- anti-CdCl2-type Cs₂O: r²SCAN+rVV10 and r²SCAN mean longitudinal polar phonon 37 meV
- Ba₂AuP (barium gold phosphide) [R3m, #160]: r²SCAN+rVV10 and r²SCAN (remark: signs depend on the cell's orientation) piezoelectric stress coefficient (e15) -0.03 C/m², piezoelectric stress coefficient (e22) -0.03 C/m², piezoelectric stress coefficient (e31) 0.07 C/m², piezoelectric stress coefficient (e33) -0.18 C/m²
- Mg₂WO₅ (magnesium tungsten oxide) [Cmcm, #63], valence-band holes: HSE06+SOC Seebeck coefficient at 600 K (doping 1e+18 per cm³) 696 μV/K, Seebeck coefficient at 600 K (doping 1e+19 per cm³) 498 μV/K, Seebeck coefficient at 600 K (doping 1e+20 per cm³) 304 μV/K, Seebeck coefficient at 600 K (doping 1e+21 per cm³) 137 μV/K
- BaCa(CO3)2 [P21/m]: r²SCAN vibrational free energy (50 K) 97 meV/atom, vibrational free energy (100 K) 95 meV/atom, vibrational free energy (200 K) 84 meV/atom, vibrational free energy (298 K) 67 meV/atom, vibrational free energy (600 K) -18 meV/atom, vibrational free energy (1000 K) -181 meV/atom
- CuCo4GaSe8 [F-43m], at 600 K: r²SCAN lattice thermal conductivity 5.5 W/(m K), isotopically pure lattice thermal conductivity 5.5 W/(m K), lattice thermal conductivity in 100 nm grains 3.5 W/(m K), lattice thermal diffusivity 2.5 mm²/s, isochoric heat capacity 2.22 MJ/(m³ K), heat capacity weighted anharmonic linewidth percent of frequency 1.5
- perovskite TbScO₃, at 300 K: r²SCAN frequency below which heat is carried (50%) 57 cm-1, frequency below which heat is carried (90%) 272 cm-1
- alpha-Zn₂V₂O₇, at 300 K: r²SCAN lattice thermal conductivity 2.3 W/(m K), isotopically pure lattice thermal conductivity 2.3 W/(m K), lattice thermal conductivity in 100 nm grains 1.9 W/(m K), lattice thermal diffusivity 0.98 mm²/s, isochoric heat capacity 2.34 MJ/(m³ K), heat capacity weighted anharmonic linewidth percent of frequency 4.2
- Fe₂InSnO₆ (iron indium tin oxide) [P1, #1]: r²SCAN+U and HSE06 electronic permittivity 4.71, ionic permittivity 9.74, refractive index 2.17, birefringence 0.046, reflectance below the gap 0.136, electronic polarisability 15.2 Å³ per formula unit
- ZnPd2PtO6 [Cmmm], at 300 K: r²SCAN lattice thermal conductivity 17 W/(m K), isotopically pure lattice thermal conductivity 17 W/(m K), lattice thermal conductivity in 100 nm grains 9.2 W/(m K), lattice thermal diffusivity 6.1 mm²/s, isochoric heat capacity 2.78 MJ/(m³ K), heat capacity weighted anharmonic linewidth percent of frequency 1.3
- SrNi₅P₃ (strontium nickel phosphide) [Cmcm, #63]: r²SCAN formation energy -0.76 eV per atom
- α-V2O5 [Pmmn]: r²SCAN+rVV10 percent change of axes for 1 percent of volume (a) 0.06, percent change of axes for 1 percent of volume (b) -0.09, percent change of axes for 1 percent of volume (c) 1.03
- Cd2SeS [I-42d], electrons: HSE06+SOC Seebeck coefficient at 600 K (doping 1e+18 per cm³) -335 μV/K, Seebeck coefficient at 600 K (doping 1e+19 per cm³) -155 μV/K, Seebeck coefficient at 600 K (doping 1e+20 per cm³) -48 μV/K
- BiInO₄ (bismuth indium oxide) [P2/c, #13], electron carriers: r²SCAN+SOC (remark: The undoped crystal's own electrons and holes change the coefficient by 10 μV/K or more up to 10¹⁹ per cm³ at 600 K and up to 10¹⁹ at 900 K, and the second set's often at heavier doping and lower temperature too. Those values hang on the gap, and on giving electrons and holes the same relaxation time. r2SCAN usually makes a gap too narrow. HSE06 gives these bands a gap of 1.16 eV) Seebeck coefficient at 600 K (doping 1e+18 per cm³) -165 μV/K, Seebeck coefficient at 600 K (doping 1e+19 per cm³) -140 μV/K, Seebeck coefficient at 600 K (doping 1e+20 per cm³) -52 μV/K
- U₄Re₇Si₆ (uranium rhenium silicide) [Im3̄m, #229]: r²SCAN highest phonon frequency 376 cm-1, mean phonon frequency 203 cm-1, Debye temperature of the mean phonon frequency 390 K, widest phonon gap 129 cm-1, zero point energy 37.8 meV/atom, isochoric specific heat at 298 K 0.159 J/(g K)
- wollastonite-type CaGeO₃, valence-band holes: HSE06+SOC (remark: The holes are so heavy that they may hop rather than move in bands, which the calculation assumes) Seebeck coefficient at 300 K (doping 1e+18 per cm³) 729 μV/K, Seebeck coefficient at 300 K (doping 1e+19 per cm³) 531 μV/K, Seebeck coefficient at 300 K (doping 1e+20 per cm³) 332 μV/K, Seebeck coefficient at 300 K (doping 1e+21 per cm³) 132 μV/K
- SrRuO₃ (strontium ruthenium oxide) [P2₁/m, #11], at 600 K: r²SCAN median speed (heat carriers along the best direction) 2.6 km/s, median lifetime (heat carriers along the best direction) 2.5 ps